Computed values

RPBE run on HfZr2N3 (space group P-3m1, trigonal), -2% isotropic strain within the (0001) plane finished: DOS within ~0.2 eV of EF = 0.286 states/eV per atom
r2SCAN run on Ca4Bi2PN (space group Amm2), on the lattice of Sr4Bi2PN finished: calculated bandgap energy = 0.0 eV
PET-OMat-S (machine-learned potential) run on Pt4S3Se3Te2 (space group Pm, monoclinic), +1.6% strain along [010], no Poisson relaxation (remark: doubtful: it relaxed to a cell whose proportions differ from the given one's by over 8%) finished: strain energy per atom = 2.382 meV/atom, uniaxial normal stress (compression negative) = 1.995 GPa
PBE run on HZO (HfZrO4) (space group Pmmn, orthorhombic) finished: formation energy per atom = -3.4 eV atom⁻¹
PBEsol run on Na2ClBr (space group R-3m, rhombohedral) finished: theoretical density = 2.803 g/cm3, average nearest-neighbor distance = 2.856 Å, a-axis lattice constant = 4.072 Å, lattice parameter c = 19.97 Å, avg. NN distance at the Na site (6 neighbors) = 2.881 Å
PBEsol run on Ag2Li4BiSb (space group P4/nmm), +0.5% uniaxial strain along [100] finished: DOS within ~0.4 eV of EF = 0.177 states/eV per atom, strain energy per atom = 0.097 meV/atom, uniaxial normal stress (compression negative) = 0.360 GPa
WC run on In3GaN3As (space group P3m1, trigonal), +2% isotropic strain within the (11-20) plane finished: calculated bandgap energy = 0.0 eV
PBE+D3(BJ) run on vanadium oxytrifluoride (VOF3) (space group P21/c, monoclinic) finished: energy relative to the Pnc2 phase = -98.24 meV/atom